Sr3Ca5N4Se (Cm, no. 8) / HSE06 / mean nearest-neighbour (NN) distance of calcium for a coordination number of 3: 2.457 angstrom / mean nearest-neighbour (NN) distance of strontium for a coordination number of 3: 2.658 angstrom
Ca2Mg2PAsI2 (P2/m) / PBEsol / mean nearest-neighbour (NN) distance of calcium for a coordination number of 3: 2.848 angstrom / mean nearest-neighbour (NN) distance of magnesium for a coordination number of 3: 2.625 angstrom